{"compound": "Al2Ru", "space_group": "I4/mmm", "method": "DFT-r2SCAN", "isotropic shear modulus μ (Hill approximation) [GPa]": 137.2, "isotropic Young's modulus in the Voigt–Reuss–Hill (VRH) scheme [GPa]": 329.9, "elastic stiffness coefficient c11 [GPa]": 326.1, "elastic stiffness coefficient c12 [GPa]": 116.3, "elastic stiffness coefficient c13 [GPa]": 119.3, "elastic stiffness coefficient c33 [GPa]": 301.7}
{"compound": "Al2S2Se", "space_group": "Cc", "method": "PET-OMat-S (machine-learned potential)", "isotropic shear modulus μ (Hill approximation) [GPa]": 19.96, "isotropic Young's modulus in the Voigt–Reuss–Hill (VRH) scheme [GPa]": 48.09, "Hill-averaged Poisson ratio": 0.205, "longitudinal wave speed c_L in a polycrystal [km/s]": 4.439, "polycrystalline transverse sound velocity [km/s]": 2.705, "θ_D from elastic constants [K]": 308.4}
{"compound": "AlAsGa3NSb2", "space_group": "Pm", "method": "PET-MAD-S 1.6 (machine-learned potential)", "isotropic shear modulus μ (Hill approximation) [GPa]": 36.08, "isotropic Young's modulus in the Voigt–Reuss–Hill (VRH) scheme [GPa]": 92.21, "Γ-point frequency of the computational cell's topmost phonon branch [cm⁻¹]": 514.1, "mixing enthalpy with respect to Pm Ga3AlNAs3 and Pm Ga3AlNSb3 [meV/atom]": -8.091, "Hill-averaged Poisson ratio": 0.278, "longitudinal wave speed c_L in a polycrystal [km/s]": 4.653}
{"compound": "As3BiCdGe2Mg", "space_group": "P1", "method": "PET-OMat-S (machine-learned potential)", "isotropic shear modulus μ (Hill approximation) [GPa]": 20.23, "isotropic Young's modulus in the Voigt–Reuss–Hill (VRH) scheme [GPa]": 52.58, "Γ-point frequency of the computational cell's topmost phonon branch [cm⁻¹]": 275.8, "mixing enthalpy with respect to I-4 MgCdGe2As4 and I-4 MgCdGe2Bi4 [meV/atom]": 16.14, "Hill-averaged Poisson ratio": 0.299, "longitudinal wave speed c_L in a polycrystal [km/s]": 3.657}